Computed values

* YHf2Re6 (space group Cmcm), (101) surface: DFT (r2SCAN) γ_surf 2.90 J m⁻²
* tetragonal AcRhSi3(103) slab (space group I4mm, #107): DFT (PBEsol) γ_surf 1.43 J m⁻²
* cubic Mg8Rh5(211) slab (space group Fd-3m, #227): DFT (r2SCAN) γ_surf 1.35 J m⁻²
* Pt3Ga2GeSi3 (space group Pmmn), (101) surface: DFT (r2SCAN) γ_surf 0.96 J m⁻²
* rhombohedral Ni3Pt2Ga10(0001) slab (space group R-3m, #166), treated as non-magnetic: DFT (r2SCAN) γ_surf 1.00 J m⁻²
* tetragonal Pd3Cu21Ag2Au10(001) slab (space group P4/mmm, #123): DFT (r2SCAN) γ_surf 1.00 J m⁻²
* Ac3Cu4Si4 (space group P-4m2), (112) surface: DFT (r2SCAN) γ_surf 1.05 J m⁻²
* tetragonal LiWAsO6(110) slab (space group P4_2nm, #102): DFT (r2SCAN) γ_surf 0.55 J m⁻²
* Sc3Fe5Co (space group P-3m1), (10-14) surface: DFT (r2SCAN) γ_surf 2.23 J m⁻²
* orthorhombic YPd5Ag4(151) slab (space group Cmmm, #65): DFT (r2SCAN) γ_surf 1.22 J m⁻²
* Mg15Te4Se11 (space group P21), (001) surface: DFT (r2SCAN) γ_surf 0.45 J m⁻²
* triclinic ZnIn10Al8SiP20(-212) slab (space group P1, #1), alt. termination: r2SCAN+rVV10 γ_surf 1.00 J m⁻²
* trigonal ordered GeTe0.25Se0.75(11-20) slab (space group P3m1, #156): DFT (r2SCAN) γ_surf 0.33 J m⁻²
* LuTa3Re3Os (space group R-3m), (10-10) surface: DFT (r2SCAN) γ_surf 3.18 J m⁻²
* tetragonal Ba5Ge3O(102) slab (space group P4/ncc, #130): r2SCAN+rVV10 γ_surf 0.61 J m⁻²
* orthorhombic TiSb2(101) slab (space group Pnma, #62): r2SCAN+rVV10 γ_surf 0.89 J m⁻²
* hexagonal K2Hg(11-21) slab (space group P6_3/mmc, #194): r2SCAN+rVV10 γ_surf 0.08 J m⁻²
* orthorhombic ordered Hf1.5Zr0.5O3(110) slab (space group Cmm2, #35): DFT (LDA) γ_surf 2.10 J m⁻²
* rhombohedral Zr2Fe3Pd(01-12) slab (space group R-3m, #166): DFT (r2SCAN) γ_surf 2.21 J m⁻²
* triclinic Pt14CuGe(100) slab (space group P-1, #2): DFT (r2SCAN) γ_surf 1.63 J m⁻²
* tetragonal CaIr2Al2(101) slab (space group I4/mmm, #139): DFT (r2SCAN) γ_surf 1.46 J m⁻²
* SrZr(PO4)2 (space group P-1), (011) surface: DFT (r2SCAN) γ_surf 0.70 J m⁻²
* hexagonal Y2Mg2Si2Te(10-11) slab (space group P6_3/mmc, #194): r2SCAN+rVV10 (remark: may be polar) γ_surf 1.07 J m⁻²
* tetragonal Pt2CuAl(001) slab (space group P4/mmm, #123): DFT (r2SCAN) γ_surf 1.70 J m⁻²